Computed values

formula, symmetry, theory, remark, result
AgCu5, No. 123, EAM (force field), -, G_VRH 48.01 GPa; Hill-averaged Young's modulus 129.4 GPa; C11 236.7 GPa; C12 81.96 GPa; C13 124.4 GPa; C33 154.4 GPa
Yb2Pd3Ir, No. 166, SevenNet-l3i5 (machine-learned potential), -, G_VRH 40.06 GPa; Hill-averaged Young's modulus 108.8 GPa; maximum phonon frequency at Γ (simulation cell) 260.4 cm⁻¹; Voigt-Reuss-Hill Poisson ratio ν_VRH 0.358; longitudinal acoustic velocity (polycrystalline average) 3.758 km s⁻¹; transverse sound velocity vt of the polycrystalline aggregate 1.766 km s⁻¹
Co2Ag3Al3, Cm, PET-OMat-S (machine-learned potential), -, G_VRH 27.57 GPa; Hill-averaged Young's modulus 76.72 GPa; Voigt-Reuss-Hill Poisson ratio ν_VRH 0.391; longitudinal acoustic velocity (polycrystalline average) 4.553 km s⁻¹; transverse sound velocity vt of the polycrystalline aggregate 1.924 km s⁻¹; θD from elastic constants 265.2 K
Ti2PtAl3, No. 194, EAM (force field), doubtful: it relaxed to a cell whose proportions differ from the given one's by over 8%, G_VRH 21.30 GPa; Hill-averaged Young's modulus 59.63 GPa; C11 130.1 GPa; C12 78.94 GPa; C13 85.42 GPa; C33 132.5 GPa
MgPt3Ga3, No. 148, PET-OMAD-S (machine-learned potential), -, G_VRH 48.32 GPa; Hill-averaged Young's modulus 130.0 GPa; C11 202.1 GPa; C12 100.8 GPa; C13 112.8 GPa; C33 208.6 GPa
K6Na6Bi3Sb, No. 8, PET-OMat-S (machine-learned potential), -, G_VRH 5.99 GPa; Hill-averaged Young's modulus 15.39 GPa; maximum phonon frequency at Γ (simulation cell) 161.4 cm⁻¹; mixing energy relative to K3Na3Bi2 and K3Na3Sb2 in the P3m1 structure 1.573 meV per atom; Voigt-Reuss-Hill Poisson ratio ν_VRH 0.284; longitudinal acoustic velocity (polycrystalline average) 2.558 km s⁻¹
Li3MnPt4Sn4, No. 215, SevenNet-l3i5 (machine-learned potential), not the ground state, G_VRH 16.41 GPa; Hill-averaged Young's modulus 46.22 GPa; maximum phonon frequency at Γ (simulation cell) 295.1 cm⁻¹; mixing energy relative to LiPtSn and MnPtSn in the F-43m structure 8.248 meV per atom; Voigt-Reuss-Hill Poisson ratio ν_VRH 0.408; longitudinal acoustic velocity (polycrystalline average) 3.388 km s⁻¹
Ru5Co3Ge2Si6, P4mm, MACE-MPA-0 (machine-learned potential), -, G_VRH 84.11 GPa; Hill-averaged Young's modulus 228.3 GPa; C11 422.2 GPa; C12 179.2 GPa; C13 195.9 GPa; C33 415.5 GPa
Ag2CO3, P21/m, DFT (r2SCAN), -, G_VRH 17.16 GPa; Hill-averaged Young's modulus 47.41 GPa; Voigt-Reuss-Hill Poisson ratio ν_VRH 0.382; longitudinal acoustic velocity (polycrystalline average) 3.834 km s⁻¹; transverse sound velocity vt of the polycrystalline aggregate 1.677 km s⁻¹; θD from elastic constants 242.8 K
MnFe4Co2, No. 160, SevenNet-0 (machine-learned potential), -, G_VRH 52.23 GPa; Hill-averaged Young's modulus 135.8 GPa; C11 226.5 GPa; C12 68.57 GPa; C13 29.16 GPa; C33 312.4 GPa
Zr2Ti3Si4, No. 14, MACE-MPA-0 (machine-learned potential), -, G_VRH 101.4 GPa; Hill-averaged Young's modulus 249.7 GPa; Voigt-Reuss-Hill Poisson ratio ν_VRH 0.232; longitudinal acoustic velocity (polycrystalline average) 7.662 km s⁻¹; transverse sound velocity vt of the polycrystalline aggregate 4.529 km s⁻¹; θD from elastic constants 588.4 K
Sr3Mg2Au3Sn, Amm2, DFT (PBEsol), -, G_VRH 21.98 GPa; Hill-averaged Young's modulus 57.37 GPa; Voigt-Reuss-Hill Poisson ratio ν_VRH 0.305; longitudinal acoustic velocity (polycrystalline average) 3.259 km s⁻¹; transverse sound velocity vt of the polycrystalline aggregate 1.725 km s⁻¹; θD from elastic constants 195.0 K
Cd5SSe4, C2/m, PET-MAD-S 1.6 (machine-learned potential), -, G_VRH 31.55 GPa; Hill-averaged Young's modulus 81.67 GPa; maximum phonon frequency at Γ (simulation cell) 207.2 cm⁻¹; Voigt-Reuss-Hill Poisson ratio ν_VRH 0.294; longitudinal acoustic velocity (polycrystalline average) 4.004 km s⁻¹; transverse sound velocity vt of the polycrystalline aggregate 2.162 km s⁻¹
Ni4Cu3Zn, No. 139, PET-OMat-S (machine-learned potential), -, G_VRH 46.90 GPa; Hill-averaged Young's modulus 128.7 GPa; C11 294.3 GPa; C12 45.03 GPa; C13 161.9 GPa; C33 178.9 GPa
CsRb2K2LiBi2, No. 166, rev-vdW-DF2, -, G_VRH 5.20 GPa; Hill-averaged Young's modulus 13.51 GPa; C11 24.64 GPa; C12 7.51 GPa; C13 2.89 GPa; C33 24.94 GPa
SnGe3SSe3, No. 6, DFT (r2SCAN), doubtful: the cell is unstable against strain in DFT, G_VRH 19.79 GPa; Hill-averaged Young's modulus 49.69 GPa; Voigt-Reuss-Hill Poisson ratio ν_VRH 0.255; longitudinal acoustic velocity (polycrystalline average) 3.413 km s⁻¹; transverse sound velocity vt of the polycrystalline aggregate 1.956 km s⁻¹; θD from elastic constants 223.4 K